First-principles data

Compound	Space group	Method	AFQMC atomization energy per atom [eV per atom]	Correlation fraction of the cohesive energy (E_coh^corr/E_coh) [%]	experiment
orthorhombic AsCuK2	Cmcm, no. 63	AFQMC on cohesion (with the RPA's size correction)	2.491	57	-
hexagonal AsNaSr	P-62m, no. 189	AFQMC on cohesion (with the RPA's size correction)	2.90	41.6	-
trigonal Ca2H3I	P-3m1, no. 164	AFQMC on cohesion (with the RPA's size correction)	2.93	28	-
rock salt magnesium selenide	-	AFQMC on cohesion (with the RPA's size correction)	3.60	34	MgSe (phase not stated): cohesive energy = 662 kJ/mol (heats of formation)
wurtzite boron phosphide	P63mc, no. 186	AFQMC on cohesion (with the RPA's size correction)	5.25	35.6	BP (F-43m): cohesive energy = 984 kJ/mol (heats of formation)
CaB2C6	Amm2	AFQMC on cohesion (with the RPA's size correction)	6.712	27	-
trigonal BaMg2Sb2	P-3m1, no. 164	AFQMC on cohesion (with the RPA's size correction)	3.108	43	-
gamma-lithium beryllium silicate	-	AFQMC on cohesion (with the RPA's size correction)	5.70	28	-
orthorhombic Mg2O3Zn	Immm, no. 71	AFQMC on cohesion (with the RPA's size correction)	4.69	33	-
monoclinic CaLiMgN3Si	C2/m, no. 12	AFQMC on cohesion (with the RPA's size correction)	4.664	40	-
Ga2SiTe	I-42d	AFQMC on cohesion (with the RPA's size correction)	3.44	45	-
tetragonal AsInS4	I-4, no. 82	AFQMC on cohesion (with the RPA's size correction)	3.27	53.2	-